formula	symmetry	case	functional	remark	result
gas-phase reaction WCl4(OH)2 → WCl4(OH) + OH	-	-	a collision-limit estimate on ωB97M(2)//PBE0-D3(BJ)	not checked against measurements	log₁₀ of the upper-bound high-pressure-limit rate coefficient in s⁻¹ at 200 °C -13.5; log₁₀ of the upper-bound high-pressure-limit rate coefficient in s⁻¹ at 300 °C -7.9; log₁₀ of the upper-bound high-pressure-limit rate coefficient in s⁻¹ at 400 °C -4.0
the reaction CoCl2* + Zn* → CoCl* + ZnCl* on Co(0001)	-	-	harmonic transition-state theory on rev-vdW-DF2	this method missed its lab check on barriers; the saddle is only one stage's, and another may be higher; DFT didn't follow the whole path; the saddle is mainly another motion than the bond's breaking	log10(kf/s⁻¹) at 200 °C, per site at unit coverages 8.5; log10(kf/s⁻¹) at 300 °C, per site at unit coverages 9.2; log10(kf/s⁻¹) at 400 °C, per site at unit coverages 9.8; common logarithm of the rate constant of the back reaction in s⁻¹ per site, at 300 °C and unit coverages 11.6
gas-phase dissociation Ru(cod)(CO)2 → Ru(CO)2 + cod	-	cod: 1,5-cyclooctadiene	r2SCAN-D4//ωB97X-D3(BJ)	not checked against measurements	ΔE_diss(0 K) 2.89 eV
O_i defect in amorphous In-Ga-Zn oxide, cation ratio In:Ga:Zn = 3:2:1	-	at a site where it rests at charge 0 as a peroxide ion, with O bonded to In at 2.11 Å, In at 2.34 Å, In at 2.56 Å, and O bonded to In at 2.17 Å, In at 2.26 Å, In at 2.31 Å, Fermi level at the conduction band minimum, against ½O2	HSE06	a learned potential made the glass; not checked against measurements, and a related check on crystals missed; a single hole may be bound too weakly; one site in one model; includes a lasting rearrangement of the glass	charged-state formation energy (q = -1) 0.49 eV
gas-phase reaction SnH(CF3)⁻ → SnH⁻ + CF3	-	-	ωB97M-V//ωB97X-D3(BJ)	not checked against measurements	ΔE_diss(0 K) 3.04 eV
gaseous NI2	-	name: nitrogen diiodide	CCSD(T)//ωB97X-D3(BJ)	not checked against measurements	IE_v 8.71 eV; vertical electron affinity (VEA) 2.09 eV; AEA to a weakly bound anionic complex of fragments 2.33 eV; anion vertical detachment energy (anion consists of loosely bound fragments) 3.62 eV
CoSi	P2_13	Ag_Co	r2SCAN + defect scattering theory	not checked against measurements; only the initial slope, as a whole at.% may add far less; may not be converged with the cell's size	residual resistivity increase per at.% of defects, dilute limit 274 μΩ cm per at.%
bare Ru(0001)	-	reaction Hf(NMe2)4 → C8H23HfN4* + H* (by C-H scission; Hf(NMe2)4 = tetrakis(dimethylamido)hafnium) at a full inhibitor layer of butanethiol (bound by BuSH → C4H9S* + ½ H2; 5.7 per nm²), 1.57 nm² cell, gas at 10 Pa	transition-state theory on r2SCAN+rVV10	not checked against measurements; a surface atom is drawn up, over an unknown barrier; from a constrained structure, not a true saddle; the final products' energy is unknown; with estimated vibrations	log10 of the net rate per site in s⁻¹ at 150 °C, ignoring competing reactions -58.3; log10 of the net rate per site in s⁻¹ at 250 °C, ignoring competing reactions -48.5; log10 of the net rate per site in s⁻¹ at 350 °C, ignoring competing reactions -41.7
B3 AlP	-	Sb_P	HSE06	not converged with the cell's size	photoluminescence linewidth at 300 K for recombination of a conduction-band electron with the defect in charge state +1 0.32 eV
NaHg2	P6/mmm	-	PBEsol + Boltzmann transport with electron-phonon scattering	the same calculation in r2SCAN missed its lab check; the lattice has imaginary phonons at 295 K in one or more functionals; the phonons aren't converged	phonon-limited electrical resistivity along a at 295 K 17.9 uOhm cm; ρc(295 K), phonon-limited 13.3 uOhm cm; 295 K lattice-scattering resistivity ρph (harmonic mean over the three principal axes) 16.0 uOhm cm; electron mean free path at 295 K, ρλ/ρph 8.13 nm
amorphous In-Ga-Zn oxide (In:Ga:Zn = 4:1:1)	-	Zn atom (bonded to 3 O; 3.77 Å from the defect) at interstitial H (charge +1; as a hydroxyl; nearest metals Ga at 2.4 Å, In at 2.7 Å, In at 2.7 Å, Ga at 2.9 Å and Ga at 3.1 Å)	r2SCAN	not checked against measurements; a learned potential made the glass; without the cell's charged background, about 0.2 eV higher per unit of positive charge; with the core hole its sign may differ	initial-state contribution to the Zn 1s binding energy shift from the average over Zn atoms in the defect-free film 0.40 eV; initial-state Zn 1s core-level binding energy shift relative to the same atom in the defect-free structure 0.15 eV
non-crystalline Si3N4 with 4.3 surface NH2 and 4.3 surface NH per square nanometer	-	reaction N-H* + Si2Cl6 → N-SiCl3* + SiHCl3, slab cell with a surface area of 1.16 nm²	optB88-vdW//r2SCAN+rVV10	r2SCAN+rVV10 missed its lab check on barriers; a higher saddle may lie on the way; includes a surface proton's move; its edge-sharing tetrahedra may be unusually reactive; one patch of a glass that a learned potential made; the slab has a lower form	barrier height measured from the adsorbed state 0.74 eV
gaseous Ba(OH)	-	name: hydroxobarium	ωB97M-V without VV10//ωB97X-D3(BJ)	-	electric dipole moment 0.79 D
clean Cu(110) surface after uptake of 2.8 I atoms/nm²	-	removal of one surface atom as CuI(g), A = 0.72 nm² per surface cell	rev-vdW-DF2//r2SCAN+rVV10	not checked against measurements; an upper bound	energy of removal at the most favourable site found, using surface ligands where any are needed 3.96 eV
amorphous InGaZnO4 (cooled at 270 K/ps)	-	Ga atom (neighbours O at 1.84, 1.85, 1.99 and 2.10 Å; nearest metal In at 2.98 Å; 2.04 Å from the defect) with the most spin in its sphere at an O vacancy (charge +1; the missing O was bonded to 2 In and 1 Ga; nearest metals Ga at 2.0 Å, In at 2.3 Å, In at 2.6 Å, Zn at 2.8 Å and In at 3.1 Å)	LAK on r2SCAN geometries	not checked against measurements; a learned potential made the glass; the isotropic part lacks core polarization; this form is never the stable one in HSE06	⁶⁹Ga isotropic hyperfine coupling constant 914 MHz; ⁶⁹Ga hyperfine tensor eigenvalue closest to zero 882 MHz; gallium-69 principal hyperfine parameter A of intermediate magnitude 885 MHz; principal ⁶⁹Ga hyperfine coupling constant of largest magnitude 977 MHz
dissociation of HSCH2CH2SH into HSCH2CH2S and H in the gas phase	-	parent molecule: 1,2-ethanedithiol	ωB97M-V//ωB97X-D3(BJ)	not checked against measurements	ΔE_diss(0 K) 3.68 eV
Al + Sn system (two neutral atoms in free space)	-	lowest potential curve found, separated-atom asymptote set to zero	scalar-relativistic ωB97M-V	not checked against measurements	E_int at R = 0.6 Å 714.4 eV; E_int at R = 0.7 Å 444.5 eV; E_int at R = 0.8 Å 277.9 eV; E_int at R = 0.9 Å 171.8 eV; E_int at R = 1 Å 108.5 eV; E_int at R = 1.1 Å 70.19 eV
isolated Ca atom on a suspended pristine 1T-SnS2 monolayer	-	-	HSE06+rVV10 on r2SCAN+rVV10 geometries	not checked against measurements; a trap on the path costs more to leave	activation energy for penetration of the sheet from the site where it lands 2.12 eV
gas-phase reaction AlH2(N(CH3)2) → AlH3 + CH3NCH2	-	-	PBE0-D3(BJ)	the same calculation in ωB97M-V missed its lab check	heat of reaction, ΔH, at 298 K 200.8 kJ mol⁻¹; reaction entropy at 298 K and 1 bar 155 J/(mol K)
dissociative ionization of gaseous WH2 into WH + H⁺ + 2 e⁻ by electron impact	-	-	r2SCAN-D4//ωB97X-D3(BJ)	not checked against measurements	thermodynamic energy threshold E_thr at 0 K 16.44 eV
H_i defect in amorphous In-Ga-Zn oxide, cation ratio In:Ga:Zn = 1:3:6	-	sample #5, 154 atoms	HSE06 (relaxed in HSE06) + transition-state theory with r2SCAN prefactors	a learned potential made the glass; the activation energy is too high, to judge by measurements	log₁₀(D / cm² s⁻¹) in charge state +1 at 100 °C -17.3; log₁₀(D / cm² s⁻¹) in charge state +1 at 200 °C -14.2; log₁₀(D / cm² s⁻¹) in charge state +1 at 300 °C -12.1; log₁₀(D / cm² s⁻¹) in charge state +1 at 400 °C -10.6
interstitial O in amorphous In-Ga-Zn oxide (In:Ga:Zn = 2:3:1)	-	at a site where it rests at charge 0 as a peroxide ion, with O bonded to Ga at 1.93 Å, Ga at 1.96 Å, and O bonded to Ga at 2.00 Å, Ga at 2.07 Å, Fermi level at the conduction band minimum, against ½O2	r2SCAN	a learned potential made the glass; not checked against measurements, and a related check on crystals missed; one site in one model	charged-state formation energy (q = 0) 0.83 eV
HSO4 monoanion in an aqueous medium	-	singlet, protonated at sulfuryl O; ligand, in any protonation state: sulfate	ωB97M-V/SMD//B3LYP-D4 with no outer waters	-	most negative IAO atomic charge among the donor atoms -1.05 e; intrinsic atomic orbital (IAO) charge of the most positive hydrogen 0.426 e
Se + Bi system (two neutral atoms in free space)	-	lowest potential curve found, separated-atom asymptote set to zero	scalar-relativistic PBE0	not checked against measurements; lacks spin-orbit coupling, which matters here	E_int at R = 1.8 Å 5.588 eV; E_int at R = 2 Å -0.098 eV; E_int at R = 2.2 Å -2.345 eV